BEEF-vdW run on La2Ag3Pd in Pmm2, same cell size and shape as La2Ag3Ni finished: density of states N(E) averaged over approximately E_F ± 0.2 eV = 0.806 states/eV per atom